1. cubic Laves phase NbCr₂, Mn atom occupying a Cr lattice site (MnCr), site fraction 1/16: SevenNet-0 (machine-learned potential) substitution energy -0.12 eV
2. NbWS3Se (space group P3m1), Ta substituting for W, 1 in 4: PBE+D3(BJ) substitution energy -0.63 eV
3. Si₂GeO₆ (space group C2, no. 5), Ag atom occupying a Ge lattice site (AgGe), site fraction 1/4: PBE substitution energy 8.27 eV
4. PbHfO3 (space group Pbam), Sb substituting for Pb (4-fold site), 1 in 8: r2SCAN+rVV10 (remark: doubtful: it includes the strain energy of another functional's geometry) substitution energy 2.33 eV
5. Ga₃Al₂P₃As₂ (space group Cm, no. 8), In atom occupying a Ga lattice site (InGa) (next to 4 As), site fraction 1/9: PET-MAD-S 1.6 (machine-learned potential) substitution energy 0.41 eV
6. CdAl₂O₄ (space group I4₁/amd, no. 141), In atom occupying a Cd lattice site (InCd), site fraction 1/4: PBE substitution energy 0.71 eV
7. SnSi₂Ge₃ (space group P3m1, no. 156), Ga atom occupying a Sn lattice site (GaSn), site fraction 1/4: PET-OMat-S (machine-learned potential) substitution energy -0.15 eV
8. PdSeS (space group P2₁/c, no. 14), As atom occupying a S lattice site (AsS), site fraction 1/8: SevenNet-l3i5 (machine-learned potential) (remark: doubtful: it includes the strain energy of another functional's geometry) substitution energy 0.19 eV
9. GeSi9C4 (space group Cm), As substituting for Si (site 4 of 9), 1 in 18: PET-OMat-S (machine-learned potential) substitution energy 0.67 eV
10. HfNb₃Al₂C₂ (space group P3m1, no. 156), Ta atom occupying a Nb lattice site (TaNb) (site 2 of 3), site fraction 1/12: PET-MAD-S 1.6 (machine-learned potential) substitution energy -0.05 eV
11. Y₅Ir₃ (space group P4/ncc, no. 130), Zr atom occupying an Y lattice site (ZrY) (10-fold site), site fraction 1/20: PBE substitution energy -0.07 eV
12. ordered MgTe₀.₂₅Se₀.₇₅ (space group P-43m, no. 215), Cl atom occupying a Se lattice site (ClSe), site fraction 1/12: LDA substitution energy 0.55 eV
13. ordered In₀.₇₅Al₀.₂₅P (space group P-42m, no. 111), Pb atom occupying an Al lattice site (PbAl), (001)-oriented, in-plane biaxial strain of -2.4%, 1 of 4 sites doped: BLYP (remark: doubtful: it includes the strain energy of another functional's geometry) substitution energy 2.87 eV
14. WMoSi₂C₄ (space group P3m1, no. 156), Ga atom occupying a Si lattice site (GaSi) (site 1 of 2), site fraction 1/8: PET-OMAD-S (machine-learned potential) substitution energy 1.63 eV
15. TeSe5 (space group P1), P substituting for Se (site 1 of 5), 1 in 25: PET-OMAD-S (machine-learned potential) (remark: doubtful: it relaxed to a cell whose proportions differ from the given one's by over 8%) substitution energy 0.31 eV
16. ordered BiTe₀.₅Se₀.₅ (space group P3m1, no. 156), I atom occupying a Se lattice site (ISe) (site 1 of 3), site fraction 1/9: r2SCAN+D4 (remark: doubtful: it includes the strain energy of another functional's geometry) substitution energy 0.42 eV
17. GaP (space group P3m1), Ge substituting for P, 1 in 18: PBE (remark: doubtful) substitution energy 1.60 eV
18. kyanite (Al₂SiO₅), Ga atom occupying a Si lattice site (GaSi) (site 2 of 2), site fraction 1/4: r2SCAN substitution energy 5.61 eV
19. SnSi7 (space group P3m1), As substituting for Sn, 1 in 4: LDA (remark: doubtful: it includes the strain energy of another functional's geometry) substitution energy -0.16 eV
20. LaYAl₂O₆ (space group R32, no. 155), Cd atom occupying an Al lattice site (CdAl), site fraction 1/8: PBEsol substitution energy 8.33 eV
21. BiSbSeTe₂ (space group P1, no. 1), Sn atom occupying a Bi lattice site (SnBi) (next to 4 Se and 2 Te), site fraction 1/6: r2SCAN+rVV10 substitution energy 0.24 eV
22. ordered Al₀.₂₅Ga₀.₇₅P (space group P-43m, no. 215), Ni atom occupying a Ga lattice site (NiGa), site fraction 1/12: LDA (remark: doubtful) substitution energy 1.76 eV
23. ordered Ge₀.₃Si₀.₇ (space group C2, no. 5), Sn atom occupying a Ge lattice site (SnGe) (site 1 of 2), site fraction 1/9: PBEsol (remark: doubtful: it includes the strain energy of another functional's geometry) substitution energy 0.40 eV
24. RuAl2 (space group I4/mmm), Au substituting for Ru, 1 in 9: LDA (remark: doubtful: it includes the strain energy of another functional's geometry) substitution energy 1.71 eV
25. SrAuAs (space group Cmcm, no. 63), Si atom occupying an As lattice site (SiAs), +3% biaxial strain in the (10-10) plane (indexed on the ordered cell), 1 in 8: PBE substitution energy 0.73 eV
26. MoAl₂ (space group Cmmm, no. 65), Cd atom occupying an Al lattice site (CdAl) (site 2 of 3), site fraction 1/36: PET-OMat-S (machine-learned potential) substitution energy 1.55 eV
27. B20 CoSi (space group P2₁3, no. 198), Sn atom occupying a Si lattice site (SnSi), site fraction 1/16: LAK (remark: doubtful: it includes the strain energy of another functional's geometry) substitution energy 2.76 eV
28. MgC₂ (space group I4/mmm, no. 139), P atom occupying a C lattice site (PC), site fraction 1/16: PBE substitution energy 1.38 eV
29. ordered MoS₀.₅Te₁.₅ (space group P-3m1, no. 164), Nb atom occupying a Mo lattice site (NbMo) (next to 6 Te), site fraction 1/12: SevenNet-0 (machine-learned potential) (remark: doubtful: it includes the strain energy of another functional's geometry) substitution energy -0.48 eV
30. ordered W₀.₅Mo₀.₅Se₂ (space group P-6m2, no. 187), Cr atom occupying a W lattice site (CrW), (0001)-oriented, in-plane biaxial strain of +2.4%, 1 of 4 sites doped: PET-OMat-S (machine-learned potential) (remark: doubtful: it includes the strain energy of another functional's geometry) substitution energy 0.33 eV
31. TiWAl₆ (space group P4/mmm, no. 123), Sc atom occupying a Ti lattice site (ScTi), site fraction 1/4: PBE substitution energy 0.27 eV
32. Cr₃Ga (space group Pm-3n, no. 223), Si atom occupying a Ga lattice site (SiGa), site fraction 1/8: PBEsol substitution energy -1.30 eV